| Compound | Case | Method | Remark | +2/0 CTL referenced to the VBM of amorphous In2O3 [eV] |
|---|---|---|---|---|
| interstitial O near the interface of amorphous HfO2 on amorphous In2O3 | 5.0 Å into the amorphous In2O3 from interface 2, bonded to 2 In + 1 O at charge +2, bonded to 3 In at charge -2 | HISS | one site in one model; includes a wider rearrangement of the stack; the defect moves or rebonds away from this site; not converged with the cell's size; its depth differs with its charge; the same calculation in HSE06 missed its lab check | 1.75 |